compound, functional, remark, ΔE for moving the solute from its most stable bulk Ir site to the segregation site (negative = downhill) [eV]
diffusion of F along the fcc Ir Σ5 (310)[001] symmetric tilt GB, PBEsol, the same calculation in r2SCAN missed its lab check, -1.67